tetragonal ThPd₂Ge₂ (space group I4/mmm, tetragonal) by SevenNet-0 (machine-learned potential) → volume per atom 19.3 Å3/atom
rhombohedral InAlO₃ (space group R-3c, rhombohedral) by r²SCAN → volume per atom 9.9 Å3/atom
tetragonal VMnP (space group P4/nmm, tetragonal), under biaxial strain of +3% in the (110) plane by PBE (remark: doubtful) → volume per atom 12.7 Å3/atom
Ga3AlIn2N6 (space group P31m), -3% uniaxial strain along [1-100] by GFN1-xTB (tight binding) → volume per atom 13.9 Å3/atom
ZrTiMo4N6 (space group P-3m1), +1.5% biaxial strain in the (0001) plane by PBEsol → volume per atom 10.3 Å3/atom
MgLi6Zn (space group P4/mmm) by LDA (remark: doubtful: it relaxed to a cell whose proportions differ from the given one's by over 8%) → volume per atom 16.5 Å3/atom
ScLaBiFeO6 (space group R3), +0.75% uniaxial strain along [0001] by r²SCAN (remark: not the ground state) → volume per atom 13.0 Å3/atom
monoclinic Ge₂SeTe (space group Cm, monoclinic), uniaxial strain ε = -0.75% along [010] by PBEsol → volume per atom 23.9 Å3/atom